Calculated properties

Task: estimate the LDA on r²SCAN+rVV10 geometries result for the 180° domain wall on the (11-20) plane in wurtzite Al0.833Lu0.167N (armchair 180° wall, one random site decoration, 240 sites) (remark: not checked against measurements; the path didn't fully converge).
Answer: mean barrier for uniform one-step translation of the domain wall without kinks or nuclei 240 mJ/m²

Q: What does PBEsol on r²SCAN+rVV10 geometries give for the 180° domain wall on the (10-10) plane in wurtzite Al0.833Mg0.083Hf0.083N (zigzag inversion domain wall IDB*, one random distribution of the alloying elements, 216 sites in the model) (remark: not checked against measurements; the path didn't fully converge)?
A: The mean barrier for uniform one-step translation of the domain wall without kinks or nuclei is 328 mJ/m².